Computed values

1. product complex of the gas-phase reaction Hf(N(CH3)2)3Cp + SiH(NH2)3 → HfH(N(CH3)2)3 + Si(NH2)3(cyclo[CHCHCHCHCH]), singlet; second reactant: a molecular model of a hydride on nitride; surface modeled: silicon nitride: ωB97X-D3(BJ) entropy at 298 K and 1 bar relative to the separated reactants -231.3 J/(mol K), Hf-N distance (shorter additional bond between the two reactants) 2.38 Å, Hf-N Mayer bond order (shorter additional bond between the two reactants) 0.38, Hf-N distance (longer additional bond between the two reactants) 2.41 Å, Hf-N Mayer bond order (longer additional bond between the two reactants) 0.36, N-Si distance (additional bond between the two reactants) 1.98 Å
2. reactant complex of the gas-phase abstraction Ru(CH2CHCH2)2(cod) + CH3 → Ru(cyclo[CH2CH2CHCHCH2CHCHCH])(CH2CHCH2)2 + CH4, doublet; cod: 1,5-cyclooctadiene: ωB97X-D3(BJ) entropy at 298 K and 1 bar relative to the separated reactants -91.4 J/(mol K), total Hirshfeld charge on the first reactant's atoms -0.02 e, net spin population on the first reactant's atoms 0.04
3. post-reaction complex of the ligand exchange InCl3 + BBr3 → InBrCl2 + BBr2Cl in the gas phase, calculated as a singlet: ωB97X-D3(BJ) entropy at 298 K and 1 bar relative to the separated reactants -143.4 J/(mol K), In-Br distance (additional bond between the two reactants) 2.83 Å, In-Br Mayer bond order (additional bond between the two reactants) 0.29, total Hirshfeld charge on the first reactant's atoms -0.02 e
4. entrance-channel complex of the gas-phase Al(C2H5)(NH2)2 + NH3 → Al(NH2)3 + C2H6 protolysis, calculated as a singlet: ωB97X-D3(BJ) entropy at 298 K and 1 bar relative to the separated reactants -125.0 J/(mol K), total Hirshfeld charge on the first reactant's atoms -0.28 e